DFT results

crystal & space group & case & method & remark & result \\
\hline
Zr4Fe2IrRh & P4/mmm & - & DFT (r2SCAN) & - & mean density of states in a window of roughly ±0.2 eV centred on EF 0.458 states/eV per atom; near-EF spin polarization 55.58 %; maximum atom-resolved spin moment 1.816 μ_B \\
LaZnAl2Sn & I4mm & - & DFT (r2SCAN) & - & mean density of states in a window of roughly ±0.2 eV centred on EF 0.514 states/eV per atom \\
Mn5Si2Al & I4/mmm & - & DFT (PBEsol) & - & mean density of states in a window of roughly ±0.2 eV centred on EF 1.108 states/eV per atom; near-EF spin polarization -9.24 %; maximum atom-resolved spin moment 1.634 μ_B; E_MAE (easy axis > 0) -0.047 meV per atom; volumetric magnetocrystalline anisotropy Kmc (positive for easy axis, negative for easy plane) -0.681 MJ/m³; μ_orb of the most magnetic element 0.016 μ_B \\
BaNa6P & R-3m & - & DFT (PBEsol) & - & mean density of states in a window of roughly ±0.2 eV centred on EF 0.511 states/eV per atom \\
CuTlO2 & P-4m2 & - & DFT (r2SCAN) & - & mean density of states in a window of roughly ±0.2 eV centred on EF 0.675 states/eV per atom; Fermi-surface average of vF 1.300 10⁵ m/s; elastic stiffness coefficient c11 162.8 GPa; elastic stiffness coefficient c12 121.4 GPa; elastic stiffness coefficient c13 93.12 GPa; elastic stiffness coefficient c33 72.85 GPa \\
Hf4ZrAg5 & P4/mmm & - & optB88-vdW & doubtful & mean density of states in a window of roughly ±0.2 eV centred on EF 1.013 states/eV per atom \\
MgCdCo2Ni2In2 & P-4m2 & under an applied pressure of 6 GPa & MS-PBEl & - & mean density of states in a window of roughly ±0.2 eV centred on EF 0.475 states/eV per atom; near-EF spin polarization -17.18 %; maximum atom-resolved spin moment 1.349 μ_B \\
La2NiVO6 & R-3 & under an applied pressure of 3 GPa & DFT (LDA) & - & mean density of states in a window of roughly ±0.2 eV centred on EF 0.492 states/eV per atom; near-EF spin polarization -98.09 %; maximum atom-resolved spin moment 1.280 μ_B \\
Hf2VS4Se2 & P3m1 & same cell size and shape as Mo2VS4Se2 & r²SCAN+D3(BJ) & - & mean density of states in a window of roughly ±0.2 eV centred on EF 0.117 states/eV per atom; near-EF spin polarization 29.96 %; maximum atom-resolved spin moment 1.043 μ_B \\
Ag5Cu & P4/mmm & - & TM & - & mean density of states in a window of roughly ±0.2 eV centred on EF 0.272 states/eV per atom \\
Nb2Mo3N5 & P-6m2 & - & DFT (LDA) & - & mean density of states in a window of roughly ±0.2 eV centred on EF 0.430 states/eV per atom \\
NaAc2FeSe6 & Fm-3m & - & hybrid DFT (HSE06) & - & mean density of states in a window of roughly ±0.2 eV centred on EF 0.266 states/eV per atom; maximum atom-resolved spin moment 3.371 μ_B \\